DFT results

Calculations on a neutral B atom on C's site in H-covered 3C-SiC(001)(2×1) (1.52 nm² cell) with r2SCAN+rVV10 (remark: this method missed its lab check; a carrier lies partly on the slab's underside) yield a segregation energy from layer 8 to layer 2, negative if favorable of -0.47 eV, a segregation energy from the eighth atomic layer to the fourth atomic layer (between the dimer rows) (negative if favourable) of 0.01 eV, a segregation energy from the eighth atomic layer to the fourth atomic layer (under a dimer row) (negative if favourable) of 0.17 eV and an E<sub>seg</sub>, L8 → L6 (negative if favorable) of 0.13 eV.